[CAM-B3LYP] In2ScAlAs4 in No. 160: theoretical E_gap = 3.82 eV
[DFT (LDA)] Ga4SeS3Te2 in No. 8: theoretical E_gap = 1.72 eV
[SevenNet-0+D3(BJ) (machine-learned potential)] Cs3Rb2AgSb2 in No. 166: polycrystalline shear modulus in the Voigt-Reuss-Hill approximation = 6.87 GPa, VRH Young's modulus = 17.90 GPa, elastic constant C11 = 25.38 GPa, elastic constant C12 = 10.94 GPa, elastic constant C13 = 7.80 GPa, elastic constant C33 = 32.11 GPa
[DFT-PBEsol] TiZrSn2As2 in P4mm, on the lattice of TiZrSn2Sb2: near-Fermi-level density of states (DOS, window half-width ≈ 0.2 eV) = 0.528 states/eV per atom
[PBEsol+DMFT] iron(III) niobate in No. 30, on the lattice of ScNbO4: largest lasting magnetic moment of any d shell in the paramagnetic regime = 4.737 Bohr magnetons, largest instantaneous d-shell magnetic moment = 4.762 Bohr magnetons
[vdW-DF3-opt2] Al5P3As2 in Imm2: E_f = -0.59 eV atom⁻¹
[DFT (r2SCAN)] Li2CaSiS4 in No. 121: hole effective mass (harmonic mean over directions) = 0.723 mₑ
[hybrid DFT (HSE06)] Ta2W3CN4 in No. 187, on the lattice of Ta2Nb3CN4: theoretical E_gap = 0.00 eV
[hybrid DFT (HSE06)] CdTl4Sb4Te in No. 160, on the lattice of CdTl4Sb4Se: theoretical E_gap = 0.00 eV
[BEEF-vdW] nickel germanide in No. 59 (remark: without LO-TO splitting): highest phonon wavenumber at q = 0 (without LO–TO splitting) = 231 cm⁻¹
[PET-OMat-S (machine-learned potential)] Zr3TiAu4Al4 in No. 12: incompressibility = 116 GPa
[DFT (r2SCAN)] MoPtAl2 in No. 123, -2% biaxial strain in the (001) plane: out-of-plane strain normal to (001) = 3.604 %
[DFT-PBEsol] BaSrZnMoO6 in No. 216: lowest zone-center optical phonon frequency (negative if imaginary) = -95.14 cm⁻¹, mean electronic dielectric constant ε_∞ = 5.354, direction-averaged n(0) = 2.314, birefringence Δn (n_e − n_o) = 0.000
[hybrid DFT (HSE06)] reidite (zirconium silicate), +1.6% biaxial strain in the (001) plane: lowest zone-center optical phonon frequency (negative if imaginary) = 198.8 cm⁻¹
[DFT-PBEsol] WIr7 in No. 225: VRH Poisson's ratio = 0.238, longitudinal wave speed c_L in a polycrystal = 5.630 km/s, transverse elastic wave velocity in the polycrystal = 3.300 km/s, θ_D from the mean sound velocity = 449.9 K
[DFT (LDA)] In5Ga2N7 in No. 160 (remark: doubtful: it includes the strain energy of another functional's geometry): E_f = -0.44 eV atom⁻¹
[DFT (r2SCAN)] CsLiZrBr4Cl2 in No. 5: crystal density = 3.179 g/cc, mean nearest-neighbor separation = 2.662 Å, length of lattice vector a = 6.745 Å, length of lattice vector b = 12.00 Å, unit-cell parameter c = 8.031 Å, conventional unit-cell parameter β = 92.90 degrees
[HISS] CaIr2SiP in I4mm, on the lattice of CaCo2SiP: near-Fermi-level density of states (DOS, window half-width ≈ 0.2 eV) = 0.197 states/eV per atom
[DFT (LDA)] In2CdF4 in No. 139: elastic constant C13 = 28.47 GPa, elastic constant C33 = 64.00 GPa, elastic constant C44 = 23.22 GPa, VRH Poisson's ratio = 0.290
[MACE-MPA-0 (machine-learned potential)] Zr4NiCu in No. 97 (remark: without LO-TO splitting): highest phonon wavenumber at q = 0 (without LO–TO splitting) = 187 cm⁻¹
[DFT (r2SCAN)] TiSi4C5 in No. 82, +3.6% biaxial strain in the (001) plane: volume = 11.3 A^3/atom
[DFT (r2SCAN)] InGaP2 in No. 115, 3 + 3 superlattice: volume = 22.9 A^3/atom
[hybrid DFT (HSE06)] Sc2RuFe in No. 123 (remark: doubtful): elastic constant C44 = 56.10 GPa, VRH Poisson's ratio = 0.262, longitudinal wave speed c_L in a polycrystal = 5.740 km/s, transverse elastic wave velocity in the polycrystal = 3.260 km/s, θ_D from the mean sound velocity = 418.1 K
[HSEsol] Ti2W2N3 in No. 139: near-Fermi-level density of states (DOS, window half-width ≈ 0.2 eV) = 0.265 states/eV per atom